DFT (LDA) run on orthorhombic Nb2 Pt1 W1 (Amm2) finished: density of states within about 0.2 eV of the Fermi energy = 1.018 states/eV per atom
hybrid DFT (HSE06) run on TiSe (Pnma), +1.6% uniaxial strain along [001] finished: density of states within about 0.2 eV of the Fermi energy = 0.263 states/eV per atom
PBEsol+SOC run on hexagonal Al1 Co1 U1 (P-62m) finished: density of states within about 0.2 eV of the Fermi energy = 1.501 states/eV per atom, maximum spin magnetic moment on a single atom = 0.943 Bohr magnetons, maximum magnitude of the site-projected orbital moment = 0.954 Bohr magnetons
TASK run on In3Al2N2As3 (R3m) finished: density of states within about 0.2 eV of the Fermi energy = 0.061 states/eV per atom
SCAN run on trigonal N2 Te1 Zr2 (P-3m1), under uniaxial strain of +1.5% in the [11-20] direction finished: density of states within about 0.2 eV of the Fermi energy = 0.108 states/eV per atom
DFT (r2SCAN) run on orthorhombic Si3 Sr2 (Cmcm), +2.4% biaxial strain parallel to (001) finished: density of states within about 0.2 eV of the Fermi energy = 0.429 states/eV per atom, E_strained − E_unstrained = 8.790 meV/atom, average in-plane normal stress (+ tensile, − compressive) = 2.361 GPa
DFT (r2SCAN) run on orthorhombic Al4 Ni1 Ru3 (Cmmm), under uniaxial strain of -0.8% in the [001] direction finished: density of states within about 0.2 eV of the Fermi energy = 0.486 states/eV per atom, E_strained − E_unstrained = 0.745 meV/atom, axial stress under uniaxial loading (tensile positive) = -2.184 GPa
optB86b-vdW run on orthorhombic Ge2 Pd5 Sr1 (Immm) finished: density of states within about 0.2 eV of the Fermi energy = 0.429 states/eV per atom
DFT-PBEsol run on body-centered cubic vanadium metal finished: density of states within about 0.2 eV of the Fermi energy = 1.745 states/eV per atom, average Fermi velocity = 4.064 10⁵ m/s, G_VRH = 35.12 GPa, VRH Young's modulus = 99.48 GPa, C11 = 294.9 GPa, C12 = 149.2 GPa; vs experimental value: shear modulus 46.7 GPa (A2), Young's modulus 127 GPa, C11 229 GPa (single crystal, 300 K), C12 119 GPa (bcc)
HISS run on cubic Ru1 W1 (Pm-3m) finished: density of states within about 0.2 eV of the Fermi energy = 0.695 states/eV per atom, spin polarization near EF = 49.07 %, maximum spin magnetic moment on a single atom = 1.062 Bohr magnetons
LDA (VWN) run on orthorhombic nickel monogermanide (Pnma) finished: density of states within about 0.2 eV of the Fermi energy = 0.294 states/eV per atom
r²SCAN-L run on cubic Co1 Nb7 (Im-3m) finished: density of states within about 0.2 eV of the Fermi energy = 1.039 states/eV per atom, spin polarization near EF = 5.09 %, maximum spin magnetic moment on a single atom = 1.138 Bohr magnetons